First-principles data

Calculations on Ca5AlSiSb (Ima2) with r²SCAN yield a density ρ of 2.68 g/cc, an E_hull (compound itself excluded from the hull) of 20 meV atom⁻¹, a cohesion energy of 3.31 eV/atom and a density of states at the Fermi level of 0.32 per eV per atom.
Calculations on Bi2W2O9 (Cmc21) with r²SCAN yield a density ρ of 8.72 g/cc and a cohesion energy of 5.53 eV/atom.
Calculations on Zr3C2 (R-3m) with r²SCAN+rVV10 yield a density ρ of 6.25 g/cc, an E_hull (compound itself excluded from the hull) of 67 meV atom⁻¹, a cohesion energy of 7.51 eV/atom and a density of states at the Fermi level of 0.21 per eV per atom.
With r²SCAN, we obtain for cubic antiperovskite Mg3AsN a density ρ of 3.62 g/cc, an E_hull (compound itself excluded from the hull) of -35 meV atom⁻¹ and a cohesion energy of 3.45 eV/atom.
With GGA-PBEsol, we obtain for Ca4IrIn (F-43m) a density ρ of 4.59 g/cc, an E_hull (compound itself excluded from the hull) of 40 meV atom⁻¹ and a density of states at the Fermi level of 0.62 per eV per atom.
In experiments on NbTe2 (C2/m), the density is 7.6 g/cm³. With optB86b-vdW, we obtain for monoclinic niobium ditelluride a density ρ of 7.36 g/cc, an E_hull (compound itself excluded from the hull) of -52 meV atom⁻¹ and a density of states at the Fermi level of 0.40 per eV per atom.
With r²SCAN+rVV10, we obtain for Cs4AgI3 (P4/mmm) a density ρ of 4.62 g/cc, an E_hull (compound itself excluded from the hull) of 42 meV atom⁻¹ and a cohesion energy of 2.63 eV/atom.
Calculations on Rh5Ru2O12 (P-1) with r²SCAN yield a density ρ of 7.42 g/cc, an E_hull (compound itself excluded from the hull) of 74 meV atom⁻¹, a cohesion energy of 4.83 eV/atom and a density of states at the Fermi level of 0.19 per eV per atom.